Calculated properties

[ωB97M-V/SMD//B3LYP-D4] the first intermediate in the aqueous cleavage of the Ti-O bond of Ti(OH)3-OSi(OH)3 (a cluster model of a silicate of Ti) by HCl, 3 further explicit waters, etchant at 1 mol/L, its parts already together, a path on which the metal first binds the new group; at this point: with the bond whole and a new group other than water on the metal: WBI(Ti–O_leaving) = 0.78, IAO partial charge of the central Ti = 1.35 e, IAO partial charge of the leaving oxygen atom = -0.94 e, Ti-Cl WBO (newly formed bond) = 0.67